MoOCl4* dissociation to MoOCl3* + Cl* on O/Mo(110) with 5.3 O atoms/nm², A = 1.12 nm² by rev-vdW-DF2 (remark: this method puts whole depositions too far uphill; the layer rearranges into a higher form than its reference, and a lower one may exist; an adsorbed state may be short-lived; it may split as it lands) -> ΔrE for separately adsorbed species -0.87 eV
reaction CH3C(CH2)C(CH3)CH2O* → dmbd* + O* on Ru(10-15), dmbd: 2,3-dimethylbutadiene by optB88-vdW//rev-vdW-DF2 (remark: not checked against measurements) -> ΔrE for separately adsorbed species -1.21 eV